Computed values

formula & space group & case & functional & remark & result & lab value \\
\hline
Sc$_2$BrCl$_2$ & No. 12 & - & HSEsol & - & theoretical least direct gap 1.21 eV; density 3.15 g/cm³ & - \\
RbBi$_2$F$_7$ & No. 1 & - & r²SCAN+rVV10 & - & volume 17 Å³ per atom & - \\
MgAl$_2$O$_4$ spinel & No. 227 & - & diffusion Monte Carlo on cohesion (with LDA's fixed nodes) & - & cohesive energy by diffusion Monte Carlo 6.11 eV per atom & cohesive energy 6.101 eV per atom \\
Ta$_3$B$_4$C & No. 194 & - & r2SCAN & - & volume 10 Å³ per atom & - \\
CeScMn$_4$ & No. 119 & - & r2SCAN & - & spin polarisation of a current along its best direction 0.0 %; largest altermagnetic splitting 0.00 eV; mean altermagnetic splitting 0.000 eV & - \\
LaRe$_2$Si$_2$C & No. 123 & spin polarisation off & r2SCAN & - & formation energy -0.4 eV per atom & - \\
ZrZn & No. 221 & - & r2SCAN & - & bulk modulus 115 GPa & - \\
Cs$_2$PdSe$_4$ & No. 12 & - & r²SCAN+rVV10 & - & formation energy -0.8 eV per atom & - \\
RbSbBrF$_3$ & No. 2 & - & HSE06 & - & theoretical band gap 4.8 eV & - \\
Cs$_2$GaH$_4$I & No. 125 & - & r2SCAN & - & net magnetic moment 0.0 μB per atom & - \\
LiScP$_2$Se$_6$ & No. 163 & - & HSEsol & - & theoretical band gap 2.6 eV & - \\
CsRuWO$_6$ & No. 74 & - & r2SCAN & - & theoretical least direct gap 0.99 eV & - \\
KFe$_2$F$_7$ & No. 71 & - & PBE & - & formation energy -2.4 eV per atom & - \\
EuIr2Si2 & I4/mmm & - & r2SCAN & the magnetic order is undecided & net magnetic moment 0.0 μB per atom & - \\
Ga3P4H3 & Cm & - & r2SCAN & - & formation energy -0.3 eV per atom & - \\
LiCuThSe$_3$ & No. 63 & element: Li & PET-MAD, harmonic (on a structure that the potential relaxed and DFT didn't) & - & lowest optical phonon at Γ (negative if imaginary) by a learned potential -35 cm⁻¹; highest phonon at Γ without the LO shift by a learned potential 371 cm⁻¹; lowest phonon among the waves that double the cell (negative if imaginary) by a learned potential -35 cm⁻¹; most imaginary phonon (negative, or 0 if there is none) by a learned potential -35 cm⁻¹; top of the phonon spectrum by a learned potential 413 cm⁻¹ & - \\